Simulation summary

TiCrMnIr [No. 216] was studied in r2SCAN meta-GGA, where its DOS at EF with SOC equals 0.04 per eV per atom and its E_coh with spin-orbit coupling equals 4.95 eV atom⁻¹. Pt3Se2 [No. 155] was studied in r2SCAN meta-GGA, where its DOS at EF with SOC equals 0.37 per eV per atom. Rh2PtZn [Cm] was studied in r2SCAN meta-GGA, where its DOS at EF with SOC equals 0.82 per eV per atom and its E_coh with spin-orbit coupling equals 4.52 eV atom⁻¹. Within r2SCAN meta-GGA, Ir5In7 [No. 107] is found to have a DOS at EF with SOC of 0.62 per eV per atom.